{"compound": "Sb₈Te₃", "space_group": "C2/m", "method": "LDA", "density of states within about 0.4 eV of the Fermi level [states/eV per atom]": 0.212}